We ran HSE06 hybrid DFT on a lead-for-yttrium substitution (Pb_Y) in monoclinic YAl₃N₄ (#8) (ordered phase of the alloy) (remark: this charge state isn't settled) and found that its closest lead–nitrogen distance, charge state +1 is 2.08 angstrom, its displacement of Pb from the lattice site in charge state +1 is 0.05 angstrom, its closest lead–nitrogen distance, charge state -1 is 2.21 angstrom and its displacement of Pb from the lattice site in charge state -1 is 0.17 angstrom.